We ran HISS on Ir at the Si position in α-quartz silica in #154 (μ<sub>tot</sub>(q = -2) = 1 μB, μ<sub>tot</sub>(q = -3) = 2 μB, q = -2 in a metastable atomic configuration) (remark: a lower electronic state was found; the spin is unsure; an unsure charge correction; such barriers missed their lab check, and real ones can be far lower) and found that its classical barrier for electron capture at charge state -2 (configuration-coordinate diagram) is 0.00 eV and its Marcus-theory energy barrier to electron capture, initial charge -2 is 0.00 eV.
We ran hybrid DFT (HSE06) on vanadium (V, which isn't a vacancy) on Hf's site in monoclinic HfO2 in P21/c (net spin 0 μB at charge +1 and 1 μB at charge 0) (remark: from an extrapolated curve; such barriers missed their lab check, and real ones can be far lower) and found that its classical barrier for electron capture at charge state +1 (configuration-coordinate diagram) is 1.80 eV.
We ran DD-r²SCAN on an interstitial Ti atom in 4H-silicon carbide (total magnetic moment 0 μB for q = +4 and 1 μB for q = +3) (remark: an unsure charge correction; such barriers missed their lab check, and real ones can be far lower) and found that its classical h⁺ capture barrier (CCD curve crossing, q<sub>initial</sub> = +3) is 0.02 eV and its Marcus activation energy for hole capture by the defect in charge state +3 is 0.02 eV.
We ran DFT (r2SCAN) on an interstitial Ir atom in corundum (alumina) (total magnetic moment 0 μB for q = -1 and 1 μB for q = -2) (remark: the same atoms are lower as another defect; one vibration describes it poorly; such barriers missed their lab check, and real ones can be far lower) and found that its classical barrier for electron capture at charge state -1 (configuration-coordinate diagram) is 0.54 eV.
When an interstitial Co atom in wurtzite gallium nitride in #186 (total magnetic moment 3 μB for q = +2 and 2 μB for q = +1) is calculated with HISS (remark: such barriers missed their lab check, and real ones can be far lower), the classical barrier for electron capture at charge state +2 (configuration-coordinate diagram) is 1.66 eV, the Marcus-theory energy barrier to electron capture, initial charge +2 is 1.49 eV, the classical h⁺ capture barrier (CCD curve crossing, q<sub>initial</sub> = +1) is 0.21 eV and the Marcus activation energy for hole capture by the defect in charge state +1 is 0.21 eV.
We ran DFT (r2SCAN) on Bi at the Si position in beta-silicon nitride in #176 (total magnetic moment 1 μB for q = -2 and 0 μB for q = -3) (remark: it has rearranged away from the named sites; one vibration describes it poorly; such barriers missed their lab check, and real ones can be far lower) and found that its classical barrier for electron capture at charge state -2 (configuration-coordinate diagram) is 0.11 eV and its Marcus-theory energy barrier to electron capture, initial charge -2 is 0.11 eV.
We ran hybrid DFT (HSE06) on an interstitial As atom in c-silicon (total magnetic moment 0 μB for q = +1 and 1 μB for q = 0) (remark: one vibration describes it poorly; such barriers missed their lab check, and real ones can be far lower) and found that its classical h⁺ capture barrier (CCD curve crossing, q<sub>initial</sub> = 0) is 0.05 eV and its Marcus activation energy for hole capture by the defect in charge state 0 is 0.01 eV.